compound	space group	method	result
Co<sub>2</sub>IrPt	Cmcm, No. 63	r²SCAN	maximum on-site magnetic moment 2.17 μB; volume magnetization μ<sub>0M</sub> 1.20 T; unsigned degree of spin polarisation at E<sub>F</sub> 17 %; min(E<sub>non</sub>-FM) − E<sub>FM</sub> 68 meV per magnetic atom
(10-12)-oriented Sc<sub>2</sub>Co<sub>3</sub>Si surface	P6<sub>3</sub>/mmc, No. 194	r²SCAN	surface energy γ 1.93 J/m²